crystal; space group; case; theory; remark; result
cubic intermetallic NiAl; Pm3̄m, no. 221; free-standing wire, 0.47 nm across and running along [110],, 6-atom Al₃Ni₃ repeat unit; PBEsol on rescaled r2SCAN geometries; this method missed its lab check on elements' work functions; workfunction ϕ 4.11 eV
one Cr atom on free-standing graphene with a divacancy whose 4 rim atoms are replaced by N; -; where it lands, in a periodic sheet of 70 atoms; r2SCAN+rVV10; -; Φ (atom side) 4.12 eV
clean Ir(111) surface after uptake of 3.9 N atoms/nm²; -; 0.76 nm² slab cell; RPBE//r2SCAN+rVV10; r2SCAN+rVV10 missed its lab check on level shifts; "vacuum level relative to the Fermi level 5.57 eV; shift in work function (ΔΦ) caused by the surface modification 0.21 eV"
an adlayer of atomic Mo on Si-terminated hexagonal MoSi2(10-11); -; 1.07 nm² cell; rev-vdW-DF2; "the surface itself rearranges; lies above a mixture of thinner and denser layers in rev-vdW-DF2"; "electron work function at a surface coverage of 3.7 nm⁻² 4.37 eV; mean Bader charge per adsorbate at 3.7 per nm² 0.21 e; electron work function at a surface coverage of 5.6 nm⁻² 4.35 eV; mean Bader charge per adsorbate at 5.6 per nm² 0.14 e"
initially bare Cu(110), after adsorbing 22.3 O per nm²; -; 0.72 nm² cell; rev-vdW-DF2//r2SCAN+rVV10; "a rebuilt layer, which a real surface needn't reach; r2SCAN+rVV10 missed its lab check on level shifts; r2SCAN+rVV10's magnetism here may be an artefact"; "vacuum level relative to the Fermi level 5.56 eV; shift in work function (ΔΦ) caused by the surface modification 0.83 eV"
Ni on Ir(110) in pseudomorphic registry; -; 3 atomic layers thick; r2SCAN+rVV10; two layers have merged into one denser, buckled layer; "vacuum level relative to the Fermi level 4.89 eV; shortest interfacial bond length to substrate Ir 2.47 Å; average Bader charge of the first-layer atoms 0.15 e; magnitude of the Hirshfeld spin moment per top-layer atom 0.93 Bohr magnetons; d-band center of the topmost atomic layer (EF = 0) -1.78 eV"
an adlayer of CH3 on Si-terminated NbSi2(10-12); -; 1.53 nm² cell; rev-vdW-DF2; "the surface itself rearranges; at best metastable in rev-vdW-DF2; may be far too high, as forms that rebuild the surface were set aside"; "electron work function at a surface coverage of 11.1 nm⁻² 3.43 eV; mean Bader charge per adsorbate at 11.1 per nm² -0.67 e; electron work function at a surface coverage of 11.7 nm⁻² 3.32 eV; mean Bader charge per adsorbate at 11.7 per nm² -0.66 e"
CH* on Mo(321); -; slab cell with a surface area of 1.11 nm²; rev-vdW-DF2; "the surface itself rearranges; at best metastable in rev-vdW-DF2"; "electron work function at a surface coverage of 11.7 nm⁻² 4.03 eV; mean Bader charge per adsorbate at 11.7 per nm² -0.95 e"